TiAl [P4/mmm], P trapped at a vacancy of Ti, P next to 7 Ti and 5 Al, one Al atom moved from its own site to a site of Ti / r²SCAN+rVV10 on rescaled r²SCAN geometries (remark: not checked against measurements; run without spin, though r2SCAN would give the crystal moments) / binding energy of interstitial P to the vacancy (positive if they attract, without zero-point energy): 3.49 eV / binding energy of interstitial P to the vacancy (positive if they attract, with zero-point energy from r2SCAN): 3.54 eV
NiSi (nickel monosilicide) [#62], one P atom captured by the Ni monovacancy, P coordinated by 5 Ni and 3 Si, one Si displaced from its lattice site onto the Ni sublattice / DFT (r2SCAN) (remark: not checked against measurements) / binding energy of interstitial P to the vacancy (positive if they attract, without zero-point energy): 1.96 eV / binding energy of interstitial P to the vacancy (positive if they attract, with zero-point energy): 1.96 eV
CuAl2 (copper dialuminide) [#140], one P atom captured by the Cu monovacancy, P coordinated by 2 Cu and 8 Al / DFT (r2SCAN) (remark: not checked against measurements) / binding energy of interstitial P to the vacancy (positive if they attract, without zero-point energy): 1.21 eV / binding energy of interstitial P to the vacancy (positive if they attract, with zero-point energy): 1.23 eV
TiSi2 (titanium disilicide) [#70], one P atom captured by the Si monovacancy, P coordinated by 5 Ti and 9 Si / PBEsol on rescaled r²SCAN geometries (remark: not checked against measurements; a lower, broken-up form of the interstitial isn't counted) / binding energy of interstitial P to the vacancy (positive if they attract, without zero-point energy): 5.65 eV / binding energy of interstitial P to the vacancy (positive if they attract, with zero-point energy from r2SCAN): 5.65 eV
Al3Sc (scandium trialuminide) [#221], one P atom captured by the Al monovacancy, P coordinated by 4 Sc and 8 Al / RPBE on rescaled r²SCAN geometries (remark: not checked against measurements) / binding energy of interstitial P to the vacancy (positive if they attract, without zero-point energy): 2.81 eV / binding energy of interstitial P to the vacancy (positive if they attract, with zero-point energy from r2SCAN): 2.84 eV
Rh (rhodium) [#225], P at a vacancy trap site, P in 12-fold Rh coordination / PBEsol on rescaled r²SCAN geometries (remark: not checked against measurements) / binding energy of interstitial P to the vacancy (positive if they attract, without zero-point energy): 3.52 eV
RuAl (ruthenium aluminide) [#221], one P atom captured by the Al monovacancy, P coordinated by 8 Ru and 6 Al / r²SCAN+rVV10 on rescaled r²SCAN geometries (remark: not checked against measurements; the lone vacancy reconstructs, with one Ru atom moved from its own site to a site of Al) / binding energy of interstitial P to the vacancy (positive if they attract, without zero-point energy): 7.05 eV / binding energy of interstitial P to the vacancy (positive if they attract, with zero-point energy from r2SCAN): 7.10 eV
Mo (molybdenum) [#229], P at a vacancy trap site, P in 14-fold Mo coordination / r²SCAN+rVV10 on rescaled r²SCAN geometries (remark: not checked against measurements) / binding energy of interstitial P to the vacancy (positive if they attract, without zero-point energy): 7.19 eV / binding energy of interstitial P to the vacancy (positive if they attract, with zero-point energy from r2SCAN): 7.24 eV
W (tungsten) [#229], P at a vacancy trap site, P in 14-fold W coordination / DFT (r2SCAN) (remark: not checked against measurements) / binding energy of interstitial P to the vacancy (positive if they attract, without zero-point energy): 7.93 eV / binding energy of interstitial P to the vacancy (positive if they attract, with zero-point energy): 8.00 eV